Calculated properties

formula  space group  system  functional  calculated energy band gap [eV]
BiSbSc2  P6_3/mmc, no. 194  -  HSE06  0.00
AsLi2S4Tl  I-42m, no. 121  -  HSE06  2.34
Cr5Ta3  Cmmm, no. 65  uniaxial [010] strain of -1.5%  revTPSS  0.00
IrMgSc2  P4/mmm, no. 123  (110)-plane biaxial strain: +1%, cell clamped out of plane  vdW-DF-C09  0.00